niobium gallium nitride Nb2GaN [P6_3/mmc], substitutional Zn on the Ga site, 25% Zn doping by PBEsol => DOS within ~0.4 eV of E_F 0.482 states/eV per atom
Rh4Co intermetallic [R-3m] by r2SCAN => DOS within ~0.2 eV of E_F 1.229 states/eV per atom, spin polarization near the Fermi level -12.53 %, highest spin magnetic moment among all atomic sites 2.152 μ_B
Ni6BSi2 [P31m], neutral B on the Ni site (12-fold site), supercell size: 27 atoms, reference: pure elements by LDA (remark: doubtful: it includes the strain energy of another functional's geometry) => energy of formation 1.6 eV
ZnSr2O2I2, free-standing 2D crystal by r2SCAN+D4 => CBM depth below vacuum 3.3 eV
RuIr2Co [I-4m2], Pt substituting for Ru, 20% Pt by HSE06 => DOS within ~0.4 eV of E_F 0.794 states/eV per atom
CaMgBi intermetallic [I4/mmm], (100) surface plane, 4.5 Å thick by PBEsol => CBM depth below vacuum 3.4 eV
Sc2Ru3In intermetallic [Cmmm] by MS-B86bl => DOS within ~0.2 eV of E_F 0.931 states/eV per atom
BaCu2Al intermetallic [R-3m], (10-10) surface plane, 12.3 Å thick by PBEsol (remark: doubtful) => DOS within ~0.2 eV of E_F 0.559 states/eV per atom
LaZnGa3 [P-1], neutral Zn vacancy, 30-atom cell, from the pure elements by PBEsol => energy of formation 0.6 eV
indium tin bismuth antimonide In4Sn4Bi3Sb [P-43m] by HSE06 (remark: doubtful: it includes the strain energy of another functional's geometry) => formation energy per atom 0.1 eV/atom
Zr5Si3N [P-31m], neutral Zr vacancy (17-fold site), 54-atom cell, from the pure elements by PBEsol => energy of formation 4.8 eV
calcium yttrium silver sulfide CaYAgS3 [C2/m] by LDA => calculated largest energy gap near the Fermi level 0.572 eV, calculated energy separation between the highest filled and lowest empty states 0.572 eV
cesium manganese bismuth chloride CsMnBiCl6 [P312], neutral Cs self-interstitial, supercell size: 27 atoms, reference: pure elements by HSE06 (remark: doubtful: it includes the strain energy of another functional's geometry) => energy of formation -0.6 eV
V4Cr2Mn3 intermetallic [P-3m1], neutral vanadium on the Cr site, cell size N_atoms = 36 by r2SCAN => mean radial displacement of the defect's first coordination shell (positive outward) 0.014 Å, maximum host-atom displacement 0.026 Å
YZr11 intermetallic [P6/mmm], neutral Zr vacancy (next to 2 Y and 10 Zr), 36-atom cell, Zr-rich growth conditions by PBEsol => energy of formation 2.3 eV
VPt2Pd6 intermetallic [Fmmm], (100) surface plane, 3.8 Å thick by r2SCAN+SOC (remark: doubtful) => DOS within ~0.2 eV of E_F 0.879 states/eV per atom
AlAgClBr3 [P1] by PET-OMat-S (machine-learned potential) => cell volume per atom 36 Å³ per atom
Ti2Ag intermetallic [I4/mmm], substitutional Pt on the Ti site, 1 out of 18 by WC (remark: doubtful: it includes the strain energy of another functional's geometry) => ΔE_sub -0.9 eV
MgZn2P2 [P-3m1] by PBEsol => elastic modulus C13 36.97 GPa, elastic modulus C33 143.1 GPa, elastic modulus C44 31.19 GPa, polycrystalline Poisson's ratio ν (Hill average) 0.273, polycrystalline longitudinal elastic wave velocity v_l 5.681 km s⁻¹, shear sound speed (polycrystalline) 3.173 km s⁻¹
ordered Cd0.25Hg0.25Zn0.5Se [P-42m], neutral Cd self-interstitial, cell size N_atoms = 32 by PBEsol => maximum host-atom displacement 2.848 Å
indium gallium aluminum antimonide In2GaAl3Sb6 [P3m1], neutral In vacancy (site 1 of 2), cell size N_atoms = 36 by r2SCAN (remark: doubtful: the moment doesn't fit the electron count, so bands are partly filled on this k-mesh) => total spin magnetic moment of the cell 0.788 μ_B, highest spin magnetic moment among all atomic sites 0.137 μ_B
niobium molybdenum selenide NbMo2Se6, neutral Se vacancy (next to 3 Mo) in a sheet, supercell size: 27 atoms, reference: pure elements by r2SCAN+D3(BJ) (remark: doubtful: it includes the strain energy of another functional's geometry) => energy of formation 3.1 eV
Ba3Pt4Sn4 intermetallic [I-42m], substitutional Ca on the Ba site, 1 out of 9 by MACE-MPA-0 (machine-learned potential) => ΔE_sub 0.2 eV
hafnium copper silicide HfCuSi2 [P4/nmm], (100) surface plane, 5.5 Å thick by r2SCAN+SOC => calculated VBM–CBM gap 0.0 eV